DFT results

crystal; case; functional; remark; result
initially bare cubic TaN(100), then modified (added F: 2.6 per nm²); recoil ejection of F from the surface, kick along the outward normal to the F atom, which has 1 F-Ta bond to the surface and is outermost, 0.77 nm² cell at 0 K, one trajectory after a recoil of 6.326 eV; r2SCAN molecular dynamics; the fragment may still share charge with the slab where its flight was stopped; "force on fluorine directed back towards the surface at 6.99 fs 3.31 eV/Å; force on fluorine directed back towards the surface at 15.15 fs 2.40 eV/Å; force on fluorine directed back towards the surface at 23.18 fs 1.63 eV/Å; force on fluorine directed back towards the surface at 34.36 fs 0.74 eV/Å; force on fluorine directed back towards the surface at 46.91 fs 0.51 eV/Å"
fluorinated α-Al2O3(0001) with 15.3 bridging F per nm²; recoil ejection of F from the surface, cell 1.37 nm², 0 K, highest F in the slab (2 F-Al bonds to the surface) recoiling with 9.549 eV at 25° from the outward normal, azimuth random and open, single trajectory; r2SCAN molecular dynamics; -; force on fluorine directed back towards the surface at 67.68 fs 0.28 eV/Å